Calculated properties

[r²SCAN+SOC] Pt2Ni3Pb4 (space group P3m1): V/N = 19 Å3/atom